First-principles data

Formula  Symmetry  Theory  Density [g/cm³]  Energy above competing phases [meV/atom]  Cohesive energy [eV/atom]
Sr5B4TeO14  P4/mnc  r²SCAN  4.57  -3  5.93
LiNb$_2$O$_5$  Cc, monoclinic  r²SCAN  4.90  77  6.30